Ta(NH3)I3* dissociation into TaI3* + NH3* on the nitrogen-terminated (10-11) surface of ε-TaN by r²SCAN+rVV10//rev-vdW-DF2 (remark: the same calculation in rev-vdW-DF2 missed its lab check; only an estimate, as no saddle converged) → Ea from the adsorbed reactant 0.76 eV
SrTiO3 crystallized in a perovskite lattice, (110) film at -1% biaxial strain, space group Imm2 by r²SCAN+rVV10 (remark: not checked against measurements) → average length of the bonds to strontium 2.724 Å, shortest Sr–ligand distance 2.588 Å, effective co-ordination number of strontium 11.5, maximum Sr displacement from the ideal position 0.02 Å, average length of the bonds to titanium 1.944 Å, shortest Ti–ligand distance 1.931 Å